Calculated properties

* ZrO2/SiO2/Si(001), interstitial H (charge 0; spin moment 1 μB; 1.3 Å into the amorphous SiO2 from the Si/SiO2 interface at the channel's upper face; nearest its centre are H at 0.0 Å, Si at 1.5 Å and O at 2.5 Å) in a stack: PBEsol on HSE06 geometries (remark: atoms' shifts narrowly missed their lab check; one small model of the interface) defect-induced Si 2p BE shift in the initial-state approximation (one atom, 1.5 Å from the defect center) -0.04 eV, mean initial-state O 1s core-electron binding energy shift (ΔCEBE) induced by the defect on 2 atoms lying 2.5 Å from its centre 0.01 eV, defect-induced O 1s BE shift in the initial-state approximation (one atom, 2.6 Å from the defect center) 0.02 eV, defect-induced O 1s BE shift in the initial-state approximation (one atom, 2.8 Å from the defect center) 0.02 eV, mean initial-state O 1s core-electron binding energy shift (ΔCEBE) induced by the defect on 2 atoms lying 3.0 Å from its centre 0.03 eV, defect-induced Si 2p BE shift in the initial-state approximation (one atom, 3.0 Å from the defect center) 0.01 eV
* Al0.25Ga0.75N with Si3N4 films on its polar faces, Si dangling bond (backed by three N) (charge 0; spin moment 1 μB; 5.1 Å into the amorphous Si3N4 from the interface at the N face (000-1) of Al0.25Ga0.75N; nearest its centre are Si at 0.0 Å, N at 1.7 Å and N at 1.7 Å) in a stack: PBEsol on HSE06 geometries (remark: atoms' shifts narrowly missed their lab check; one small model of the interface) defect-induced Si 2p BE shift in the initial-state approximation (one atom, 3.0 Å from the defect center) 0.03 eV, mean initial-state N 1s core-electron binding energy shift (ΔCEBE) induced by the defect on 2 atoms lying 3.0 Å from its centre 0.02 eV, mean initial-state Si 2p core-electron binding energy shift (ΔCEBE) induced by the defect on 2 atoms lying 3.1 Å from its centre -0.01 eV, defect-induced N 1s BE shift in the initial-state approximation (one atom, 3.4 Å from the defect center) 0.03 eV, defect-induced N 1s BE shift in the initial-state approximation (one atom, 3.5 Å from the defect center) -0.01 eV, defect-induced Si 2p BE shift in the initial-state approximation (one atom, 3.6 Å from the defect center) -0.01 eV